Computed values

r²SCAN+U run on h-MnScO₃, at 300 K finished: frequency below which phonons contribute 50% of κL in 100 nm grains = 110 cm^-1, frequency below which phonons contribute 90% of κL in 100 nm grains = 253 cm^-1
r2SCAN meta-GGA run on Ge4Se3S [Pmn21] (remark: has imaginary modes; without LO-TO splitting) finished: maximum zone-center phonon frequency (no LO-TO splitting) = 240 cm^-1
HSE06 hybrid DFT run on Dy₂O₂S [P3̄m1], mobile holes (h⁺) finished: peak relaxation-time-normalized power factor at room temperature = 16 ×10¹⁰ W/(m K² s), peak relaxation-time-normalized power factor at 600 K = 33 ×10¹⁰ W/(m K² s), peak relaxation-time-normalized power factor at 900 K = 47 ×10¹⁰ W/(m K² s)
r2SCAN meta-GGA run on metanatrolite (Na₂Al₂Si₃O₁₀) [C2] finished: elastic stiffness constant C46 = 3.8 GPa